Computed values

Compound & Space group & System & Method & Remark & Result \\
\hline
Ca2RhF8 & C2/m & - & LDA & doubtful: the smearing may have much effect on the result & maximum local spin moment 0.619 μB \\
PbSnSSe & R-3m, No. 166 & (10-10) facet, 3.6 Å film & r2SCAN & - & electron affinity 3.77 eV \\
CaAg2GeF8 & Cmmm, No. 65 & - & evGW0@r2SCAN & - & calculated largest Eg near the Fermi energy 5.522 eV; calculated HOMO-LUMO energy gap ΔEHL 5.522 eV \\
La6SnBi & P4/mmm & neutral Sn-on-Bi antisite, 32-atom cell & r2SCAN+SOC & - & density of electronic states g(E) within roughly 0.4 eV on either side of the Fermi level 1.183 states/eV per atom \\
TiSe5 & Cmcm, No. 63 & - & WC & doubtful: it includes the strain energy of another functional's geometry & E_form -0.60 eV atom⁻¹ \\
Mn2FeGe & F-43m & (110) surface, 8.0 Å film & HSE06 & doubtful: it includes the strain energy of another functional's geometry & surface energy γ 0.81 J m-2 \\
CoCu & R3m, No. 160 & - & r2SCAN & - & lattice constant a 2.483 Å; c 50.15 Å \\
Hf2RuSi2 & C2/m & (010) surface, 6.0 Å film & PBEsol & - & surface energy γ 2.67 J m-2 \\
Sr3Ta2O8 & R-3m & - & MS2 & - & E_form -2.96 eV atom⁻¹ \\
Rh2InSn & I4/mmm, No. 139 & (100) facet, 8.7 Å film & rev-vdW-DF2 & doubtful: it includes the strain energy of another functional's geometry & surface energy γ 1.09 J m-2 \\
CuZn2P2O8 & P-1 & (001) surface, 6.1 Å film & PBEsol+SOC & - & maximum local spin moment 0.588 μB; largest absolute orbital contribution to an atom's magnetic moment 0.093 μB \\
cubic zinc nitride & - & Cd-for-Zn substitution (Cd_{Zn}), 1 in 24 & HSE06 & doubtful: it includes the strain energy of another functional's geometry & substitution energy 1.23 eV \\
Cu2CdSnS2Se2 & C2, No. 5 & Pb-for-Sn substitution (Pb_{Sn}), 1 in 4 & PBE0+SOC & doubtful & calculated largest Eg near the Fermi energy 1.351 eV \\
CoCrP2 & Pmc21, No. 26 & (010) facet, 11.5 Å film & v2-sregTM & - & magnetic moment 0.42 μ_B/atom \\
NbMoS2Se2 & Pm, No. 6 & neutral S-site vacancy (V_{S}) (site 1 of 4), 24-atom cell & r2SCAN+rVV10 & - & density of electronic states g(E) within roughly 0.4 eV on either side of the Fermi level 0.458 states/eV per atom \\
CdZn2S3 & Imm2, No. 44 & (100) facet, 7.7 Å film & HISS & - & calculated minimum vertical band gap 3.693 eV \\
ZrSn2SSe5 & Cm, No. 8 & ultrathin sheet, 1 layer & HSE06+D3 & - & cleavage energy 0.21 J m-2 \\
V2CrW & Imm2 & - & SevenNet-l3i5 (machine-learned potential) & - & mixing enthalpy with respect to Immm V3W and Immm Cr3W -25.08 meV atom⁻¹ \\
ordered Hf0.5Ti0.5O2 & P21, No. 4 & neutral O-site vacancy (V_{O}) (site 4 of 4), 24-atom cell, from the pure elements & SevenNet-l3i5 (machine-learned potential) & - & defect formation enthalpy ΔHf 5.29 eV \\
HfMoSi4 & P4/mmm & (101) surface, 12.0 Å film & WC & - & calculated bandgap 0.00 eV \\
Ca3N2 (calcium nitride) & C2/m, No. 12 & (001) facet, 15.1 Å film & PBEsol & - & surface energy γ 1.54 J m-2 \\
NaBa2RuO6 & Fm-3m, No. 225 & (110) facet, 8.7 Å film & HSE06 & doubtful & calculated bandgap 0.54 eV \\
Be2Zn2CdSSe4 & Imm2, No. 44 & - & LDA & - & directionally averaged hole effective mass (harmonic mean) 0.672 mₑ \\
Ga4NAs2Sb & I-4, No. 82 & - & HSE06 & - & calculated largest Eg near the Fermi energy 0.406 eV; calculated HOMO-LUMO energy gap ΔEHL 0.406 eV \\